Simulation summary

Formula, Space group, System, Method, Remark, Surface energy γ [J m-2]
Ag2 S1 Se3 Si1 Zn1, Cm, (010) surface plane, r2SCAN, -, 0.40
Hg4 In5 Te1, C2/m, (20-3) surface plane, r2SCAN+rVV10, -, 0.50
Cs2 O4 W1, Pnma, (101) surface plane, r2SCAN+rVV10, -, 0.31
BaPd2Bi, Pnma, (102) surface, r2SCAN, -, 0.66
La2Ni4AlSi3, P-4m2, "(112) surface, no spin", r2SCAN, -, 1.36
galena (PbS), Fm-3m, (100) surface, r2SCAN+rVV10, -, 0.39
Ca(IO3)2·H2O, P21/c, (110) surface, r2SCAN, -, 0.41
LaMg6Sn2, P4/mmm, (102) surface, r2SCAN, -, 0.70
Hf1 Sc3 Si8, Pmm2, (013) surface plane, r2SCAN, -, 1.39
Ga1 N3 Ti4, P63/mmc, (10-10) surface plane, r2SCAN, -, 1.97
O3 Ru1 Sr1, Pnma, (001) surface plane, r2SCAN, -, 1.35
Rb2 Te3, Pnma, (210) surface plane, r2SCAN+rVV10, -, 0.26
V-phase Sc2AlSi2, -, (210) surface plane, r2SCAN, -, 1.43
Nb5Ir, Cmmm, (100) surface, r2SCAN, -, 2.50
Ca5GeSi2, I4/mcm, (112) surface, r2SCAN, -, 0.78
Cs2Se, Pnma, (112) surface, r2SCAN+rVV10, -, 0.33
Fe3Zn, Cmmm, (112) surface, r2SCAN, -, 2.09
O4 Sn3 Sr1, P-62c, (11-20) surface plane, r2SCAN, -, 0.47
In1 La1 O1, P4/nmm, (001) surface plane, r2SCAN+rVV10, -, 1.06
ordered Mg0.5Zn0.5Te0.5Se0.5, R3m, (10-14) surface plane, r2SCAN, -, 0.58
Al3 Pd1 Si2 Y3, P-62m, (10-10) surface plane, r2SCAN, -, 1.25
In1 Nb5, Cmmm, (110) surface plane, r2SCAN, -, 2.18
Cu2 Tb7 Te2, Imm2, (013) surface plane, r2SCAN, -, 0.89
Hg5 Nd4 Rh2, P2/m, (001) surface plane, r2SCAN, -, 0.71
Cs2 Mn1 Te2, Ibam, (110) surface plane, r2SCAN, -, 0.15
Cu2 S1 Se2 Sn1, Cmc21, (100) surface plane, r2SCAN, -, 0.21
Li1 Nb2 O5, Cmcm, (110) surface plane, r2SCAN, -, 0.84
Nb2V2C3, C2/m, (101) surface, r2SCAN, -, 2.28
Cu3 Ge1 Se4, I-42m, (110) surface plane, r2SCAN+rVV10, -, 0.64
N1 Ti4, Cmmm, (201) surface plane, r2SCAN, -, 2.09
AcHf2N3, Immm, (101) surface, r2SCAN, -, 1.45
Ba1 O2, Pa-3, (210) surface plane, r2SCAN, perhaps lowered by a distortion, 0.35